DFT results

AgGa4Ru2 (I4/mmm) was studied in DFT (PBEsol), where its wavenumber of the lowest-lying optical phonon at the Brillouin zone centre (negative if imaginary) equals 32.43 cm⁻¹.
AlB2-type CaSi2 was studied in SevenNet-0 (machine-learned potential), where its wavenumber of the lowest-lying optical phonon at the Brillouin zone centre (negative if imaginary) equals -45.62 cm⁻¹.
Within DFT (PBEsol), FeNb2PtSn2 (I-42d) (+3% biaxial strain parallel to (100), zero out-of-plane strain) is found to have a wavenumber of the lowest-lying optical phonon at the Brillouin zone centre (negative if imaginary) of 83.12 cm⁻¹.
Within MACE-MPA-0 (machine-learned potential), Ta2VNi (P4/mmm) is found to have a wavenumber of the lowest-lying optical phonon at the Brillouin zone centre (negative if imaginary) of 76.07 cm⁻¹.
Within PET-OMat-S (machine-learned potential), CaO4Zn3 (R-3m) is found to have a wavenumber of the lowest-lying optical phonon at the Brillouin zone centre (negative if imaginary) of 81.61 cm⁻¹.
Within r2SCAN meta-GGA, chalcopyrite AgAlSe2 (I-42d) (uniaxial strain ε = +2% along [001]) is found to have a wavenumber of the lowest-lying optical phonon at the Brillouin zone centre (negative if imaginary) of 29.00 cm⁻¹, a direction-averaged optical dielectric constant of 6.106 and a mean long-wavelength refractive index of 2.471. As measured, unstrained AgAlSe2 (chalcopyrite, I-42d) has a refractive index of 2.47.
Bi2CuO6Ru (R3) (at 2 GPa) was studied in r2SCAN meta-GGA (remark: not the ground state), where its wavenumber of the lowest-lying optical phonon at the Brillouin zone centre (negative if imaginary) equals 88.98 cm⁻¹.
BaO3Os (Pm-3m) was studied in BEEF-vdW, where its wavenumber of the lowest-lying optical phonon at the Brillouin zone centre (negative if imaginary) equals 119.2 cm⁻¹.
HgSe2Zn (R3m) was studied in MACE-MPA-0 (machine-learned potential), where its wavenumber of the lowest-lying optical phonon at the Brillouin zone centre (negative if imaginary) equals 18.51 cm⁻¹.
Y6N3S2O (C2/m) (on the lattice of Sc6N3S2O) was studied in SevenNet-l3i5 (machine-learned potential), where its wavenumber of the lowest-lying optical phonon at the Brillouin zone centre (negative if imaginary) equals 155.1 cm⁻¹.
Within DFT (PBEsol), Li2InGaSe4 (I-4) is found to have a wavenumber of the lowest-lying optical phonon at the Brillouin zone centre (negative if imaginary) of 61.57 cm⁻¹, a direction-averaged optical dielectric constant of 6.035 and a mean long-wavelength refractive index of 2.457.
Within PET-OMAD-S (machine-learned potential), BInP2 (R3m) is found to have a wavenumber of the lowest-lying optical phonon at the Brillouin zone centre (negative if imaginary) of 101.8 cm⁻¹.
Cs2GeHgSe4 (I-42m) (uniaxial strain ε = -1.2% along [110]) was studied in DFT (PBEsol), where its wavenumber of the lowest-lying optical phonon at the Brillouin zone centre (negative if imaginary) equals 34.51 cm⁻¹, its direction-averaged optical dielectric constant equals 5.941 and its mean long-wavelength refractive index equals 2.438.
Within r2SCAN meta-GGA, AgNi4 (R-3m) (lattice fixed to that of Pd4Ag) (remark: doubtful: the run may have ended in a false, metastable or unconverged electronic or spin state) is found to have a wavenumber of the lowest-lying optical phonon at the Brillouin zone centre (negative if imaginary) of -129.1 cm⁻¹.
Br5CsMgRb2 (Immm) (+0.75% equibiaxial strain in (100)) was studied in r2SCAN meta-GGA, where its wavenumber of the lowest-lying optical phonon at the Brillouin zone centre (negative if imaginary) equals 38.70 cm⁻¹, its direction-averaged optical dielectric constant equals 2.639 and its mean long-wavelength refractive index equals 1.625.
Al5Co4Pt (P4/mmm) (applied [110]–[001] shear of +2.25%) was studied in DFT (PBEsol), where its wavenumber of the lowest-lying optical phonon at the Brillouin zone centre (negative if imaginary) equals 60.00 cm⁻¹.
AgSbSe (Pnma) was studied in DFT (PBEsol), where its wavenumber of the lowest-lying optical phonon at the Brillouin zone centre (negative if imaginary) equals 16.43 cm⁻¹, its lattice thermal conductivity (κ_xx + κ_yy + κ_zz)/3 at 300 K equals 1.049 W m⁻¹ K⁻¹ and its average lattice thermal conductivity of the isotopically pure crystal at 300 K equals 1.052 W m⁻¹ K⁻¹.
Within HSE06 hybrid DFT, delafossite CuInO2 (applied [11-20]–[1-100] shear of +3.6%) is found to have a wavenumber of the lowest-lying optical phonon at the Brillouin zone centre (negative if imaginary) of 125.2 cm⁻¹.
CsHgNaS2 (I-4m2) was studied in HSE06 hybrid DFT, where its wavenumber of the lowest-lying optical phonon at the Brillouin zone centre (negative if imaginary) equals 34.41 cm⁻¹.
Within DFT (PBEsol), Al4N3P (Cm) (applied [010]–[100] shear of +0.75%) is found to have a wavenumber of the lowest-lying optical phonon at the Brillouin zone centre (negative if imaginary) of 140.6 cm⁻¹.
Ge6SSe2Te3 (C2) (lattice fixed to that of Sn6Se2Te3S) was studied in SevenNet-l3i5 (machine-learned potential), where its wavenumber of the lowest-lying optical phonon at the Brillouin zone centre (negative if imaginary) equals -97.40 cm⁻¹.
F3RbTa (Pm-3m) (-2.25% biaxial strain parallel to (001), zero out-of-plane strain) was studied in HSE06 hybrid DFT, where its wavenumber of the lowest-lying optical phonon at the Brillouin zone centre (negative if imaginary) equals 77.63 cm⁻¹.
Within r2SCAN meta-GGA, Al2B2GaN5 (R3m) (-1.5% equibiaxial strain in (0001)) is found to have a wavenumber of the lowest-lying optical phonon at the Brillouin zone centre (negative if imaginary) of 113.4 cm⁻¹.
Within PET-OMat-S (machine-learned potential), C3Ga4 (R-3m) (-1.6% equibiaxial strain in (0001)) is found to have a wavenumber of the lowest-lying optical phonon at the Brillouin zone centre (negative if imaginary) of 92.19 cm⁻¹.